Simulation summary

When C on Ge's site next to N on Ge's site in diamond-cubic Ge (Fd-3m) (at the measured lattice, charge -2, spin 1/2, about C1 symmetry, nucleus: Ge with 4 Ge at 2.46 to 2.52 Å, 5.59 Å from the atom with the most spin) is calculated with hybrid DFT (HSE06) (remark: probably depends on the cell's size; the isotropic part lacks core polarization), the ⁷³Ge isotropic HF parameter a is -14.9 MHz and the anisotropic ⁷³Ge hyperfine coupling constant b (A∥ = a + 2b) is -1.57 MHz.

When a nearest-neighbor $\mathrm{Hf_{Y}}$–$\mathrm{Ge_{Y}}$ pair in C-type yttria (charge -1, spin 1/2, on the Y site with 6 O at a mean 2.28 Å and the Y site with 6 O at a mean 2.28 Å, about C1 symmetry, nucleus: Ge with 2 O at 1.91 to 1.95 Å, part of the defect and with the most spin) is calculated with DD-PBE0 on HSE06 geometries (remark: the isotropic part lacks core polarization), the ⁷³Ge isotropic HF parameter a is -51.8 MHz and the anisotropic ⁷³Ge hyperfine coupling constant b (A∥ = a + 2b) is -29.2 MHz.

When Ta on Si's site in zinc-blende SiGe (F-43m) (an ordered alloy, charge 0, spin 1/2, about D2d symmetry, nucleus: Ge with 4 Si at 2.39 to 2.40 Å, 6.07 Å from the atom with the most spin, mean of 8 alike) is calculated with r²SCAN on HSE06 geometries (remark: the isotropic part lacks core polarization), the ⁷³Ge isotropic HF parameter a is -0.38 MHz and the anisotropic ⁷³Ge hyperfine coupling constant b (A∥ = a + 2b) is -0.10 MHz.

We ran hybrid DFT (HSE06) on a nearest-neighbor $\mathrm{V_{O}}$–$\mathrm{V_{O}}$ pair in tetragonal germania (charge +1, spin 1/2, about C2h symmetry, nucleus: Ge with 4 O at 1.86 to 1.97 Å, with the most spin, mean of 2 alike) (remark: the isotropic part lacks core polarization) and found that its ⁷³Ge isotropic HF parameter a is -584 MHz and its anisotropic ⁷³Ge hyperfine coupling constant b (A∥ = a + 2b) is -7.57 MHz.

When Ge on Al's site next to interstitial O in α-Al2O3 (R-3c) (charge 0, spin 1/2, about C1 symmetry, nucleus: Ge with 6 O at 1.83 to 2.03 Å, part of the defect, 2.77 Å from the atom with the most spin) is calculated with hybrid DFT (HSE06) (remark: this charge is never the stable one; the isotropic part lacks core polarization), the ⁷³Ge isotropic HF parameter a is 8.64 MHz and the anisotropic ⁷³Ge hyperfine coupling constant b (A∥ = a + 2b) is 0.22 MHz.